wurtzite AlN (space group P63mc), Ca on Al's site next to Ca on Al's site, charge -1, spin 1/2, about Cs symmetry
functional: r2SCAN on HSE06 geometries
net spin on all the Al atoms: 0.00 electrons
net spin on all the Ca atoms: 0.05 electrons
net spin on all the N atoms: 0.96 electrons

alpha-Al<sub>2</sub>O<sub>3</sub> (space group No. 167), Y<sub>Al</sub>–C<sub>Al</sub> complex, defect charge +2, electron spin 1/2, point symmetry ~C1
functional: PBEsol on HSE06 geometries
net spin on all the Al atoms: -0.01 electrons
net spin on all the C atoms: 0.00 electrons
net spin on all the O atoms: 1.00 electrons
net spin on all the Y atoms: 0.01 electrons